DFT results

According to DFT-PBEsol, monoclinic ordered Mg0.25Zn0.75Se (Pm, #6) has an orientationally averaged effective hole mass (harmonic average) of 0.307 m_0. According to RPBE, trigonal ZnS (P3m1, #156) (-2.4% uniaxial strain along [0001]) has an orientationally averaged effective hole mass (harmonic average) of 0.420 m_0. Measurements on unstrained ZnS (phase not stated) find a hole mass of 0.57 m_e (average weighted mass). At the DFT-PBE level, tetragonal Al3As2Sb (I-4m2, #119) (+1.5% uniaxial strain along [001], other dimensions held) shows an orientationally averaged effective hole mass (harmonic average) of 0.188 m_0, a total energy per atom referenced to zero strain of 1.555 meV atom⁻¹ and a longitudinal stress in uniaxial tension (+) or compression (−) of 1.363 GPa. At the PBEsol+D3(BJ) level, triclinic H2SeO3 (P1, #1) (at 6 GPa) shows an orientationally averaged effective hole mass (harmonic average) of 1.706 m_0.